Calculated properties

| Formula | Symmetry | Functional | Mean plasma energy ħω_p [eV] |
|---|---|---|---|
| cubic MoTa3 | Fm-3m | r2SCAN, from the Fermi surface | 8.36 |
| tetragonal MnGdSi | P4/nmm | r2SCAN+rVV10, from the Fermi surface | 1.51 |
| cubic Ca5B3N6 | Im-3m | r2SCAN+rVV10, from the Fermi surface | 1.95 |
| LiCuGe | P-6m2 | r2SCAN, from the Fermi surface | 6.83 |
| orthorhombic Sr5Li6 | Cmmm | r2SCAN, from the Fermi surface | 3.76 |
| trigonal Ga3Co2 | P-3m1 | r2SCAN, from the Fermi surface | 4.75 |
| orthorhombic SnNi4As3 | Imm2 | r2SCAN, from the Fermi surface | 5.25 |
| Ag3Al | P63/mmc | r2SCAN, from the Fermi surface | 7.94 |